Simulation summary

[r²SCAN] B2 W0.5Mo0.5, neutral W vacancy (VW), calculated in a cell of 32 atoms: mean outward shift of the defect site's first shell of neighbours = -0.015 Å, largest shift of a host atom = 0.029 Å
[MS0] ZrPd3 (I4/mmm): density of states within about 0.4 eV of the Fermi level = 0.461 states/eV per atom
[r²SCAN+D3(BJ)] ordered HfS0.5Se1.5 (P2_1/m): mean spacing of the layers = 6.156 Å
[HSE06+D3(BJ)] Bi3SbSe4Cl4 (Cm): formation energy = -0.7 eV per atom
[r²SCAN+D3(BJ)-ATM] SnCuNb (010) surface (Pnma), thickness t = 7.8 Å: work function = 4.3 eV
[r²SCAN] InAs, C replacing As (CAs), substituted fraction x = 1/16: lattice constant a = 6.038 Å, mean distance from the doped site to its 4 nearest neighbours = 2.223 Å, change in volume per atom = -3.431 %
[r²SCAN] AgO (P4_2/mmc): bulk modulus = 120 GPa
[HSE] ZnZr2Y (P4mm) (remark: doubtful: it includes the strain energy of another functional's geometry): formation energy = -0.1 eV per atom
[r²SCAN+rVV10] GeF2 (P212121), Cu substituting for Ge, 1 in 8: net spin moment of the cell = 1 μB, largest spin moment on one atom = 0.728 μB
[MEAM (force field)] Al3NiCo3 (11-20) surface (R3m), thickness t = 6.6 Å: surface energy = 1.5 J/m²
[GGA-PBEsol] NiGdO3 (R-3c): formation energy = -2.2 eV per atom
[HSE12s] Zn2Sr (10-10) surface (P6_3/mmc), thickness t = 15.0 Å: density of states within about 0.2 eV of the Fermi level = 0.472 states/eV per atom
[r²SCAN+SOC] Rh2AuIr13 (Cm), near configuration: density of states within about 0.4 eV of the Fermi level = 0.960 states/eV per atom
[AM05] Al2MgSe4 (I-42m): hole mass (harmonic mean over directions) = 1.022 m_e
[r²SCAN+rVV10] galena (PbS), Ge replacing S (GeS), substituted fraction x = 1/16: lattice constant a = 5.935 Å, mean distance from the doped site to its 6 nearest neighbours = 2.960 Å, change in volume per atom = -0.620 %
[optB88-vdW] ZrSn4S10, sheet: electron affinity = 5.9 eV